Computed values

gaseous GeH(NMe2)2, name: bis(dimethylamido)hydridogermanium | ωB97X-D3(BJ) | centre-to-ligand Ge–H distance: 1.564 Å | shortest centre–ligand Ge–N bond distance: 1.844 Å | center-to-ligand d_max(Ge–N): 1.854 Å | minimum H-Ge-N angle: 105 ° | maximum H-Ge-N angle: 106 ° | ∠N–Ge–N: 107 °
Ge(SiH3)F2-H in water, initial state, bond at the dash not yet attacked | B3LYP-D4/C-PCM | Ge–H_LG distance (LG: leaving group): 1.532 Å
transition state of the gas-phase ligand metathesis of GeH4 with SiH2Cl2 yielding GeH3Cl and SiH3Cl, on the singlet potential energy surface | ωB97X-D3(BJ) | Ge-H distance (breaking bond): 1.76 Å | Ge-H Mayer bond order (breaking bond): 0.37 | Si-Cl distance (breaking bond): 2.44 Å | Si-Cl Mayer bond order (breaking bond): 0.56 | distance between the Ge and Cl atoms of the bond being made: 2.57 Å | Mayer bond order between the bond-forming Ge and Cl atoms: 0.43
second transition state in the aqueous cleavage of the Ge-H bond of GeH(GeH3)2-H (a cluster model of germanium) by OH⁻, 6 further explicit waters, etchant at 1 mol/L, direct path with no adduct; at this point: H transfer | B3LYP-D4/C-PCM | Ge–H_LG distance (LG: leaving group): 3.435 Å | imaginary frequency magnitude: 1357 cm⁻¹
transition state in the aqueous oxidation of the Ge-H bond of Ge(GeH3)2(OH)-H (a cluster model of germanium) by H2O2, 3 further explicit waters, etchant at 1 mol/L, one-step oxidation; at this point: Ge-O forms, H-O forms, Ge-H breaks, O-O breaks and H transfer | B3LYP-D4/C-PCM | Ge–H_LG distance (LG: leaving group): 1.668 Å | imaginary frequency magnitude: 910 cm⁻¹ | internuclear distance of the nascent Ge–O bond: 2.936 Å | attack angle relative to the bond to the leaving group: 14 °
gaseous GeH(vinyl), name: hydrido(vinyl)germanium | ωB97X-D3(BJ) | centre-to-ligand Ge–H distance: 1.592 Å | centre-to-ligand Ge–C distance: 1.960 Å | bond angle ∠(C–Ge–H): 96 °
second intermediate in the aqueous cleavage of the Ge-H bond of Ge(GeH3)(OH)2-H (a cluster model of germanium) by OH⁻, 3 further explicit waters, etchant at 1 mol/L, associative path; at this point: with the bond broken and a new group on the center | B3LYP-D4/C-PCM | Ge–H_LG distance (LG: leaving group): 3.553 Å
gaseous GeH2(CO), name: carbonyldihydridogermanium | ωB97X-D3(BJ) | centre-to-ligand Ge–H distance: 1.580 Å | internuclear separation R(Ge–C): 2.057 Å | bond angle ∠(C–Ge–H): 84 ° | ∠H–Ge–H: 94 °
gaseous GeHMe2⁻, singlet, anion of: hydridodimethylgermanium | ωB97X-D3(BJ) | centre-to-ligand Ge–H distance: 1.619 Å | centre-to-ligand Ge–C distance: 2.046 Å | ∠C–Ge–C: 96 ° | minimum C-Ge-H angle: 95 ° | maximum C-Ge-H angle: 96 °
gaseous GeH3(NCO) | PBE0-D3(BJ) | Ge-L bond length (L bound through H): 1.525 Å | Ge-L bond length (L bound through N): 1.831 Å | central Ge atomic charge from intrinsic atomic orbitals: 0.69 e | net Bader charge on the Ge center: 1.65 e
Ge(GeH3)2(OH)-H in water, initial state, bond at the dash not yet attacked | B3LYP-D4/C-PCM | Ge–H_LG distance (LG: leaving group): 1.544 Å
transition state in the aqueous oxidation of the Ge-H bond of Ge(GeH3)2(SiH3)-H (a cluster model of SiGe) by HO2⁻, 3 further explicit waters, etchant at 1 mol/L, one-step oxidation; at this point: Ge-O forms, H-O forms, Ge-H breaks and O-O breaks | B3LYP-D4/C-PCM | Ge–H_LG distance (LG: leaving group): 1.662 Å | imaginary frequency magnitude: 734 cm⁻¹ | internuclear distance of the nascent Ge–O bond: 2.880 Å | attack angle relative to the bond to the leaving group: 11 °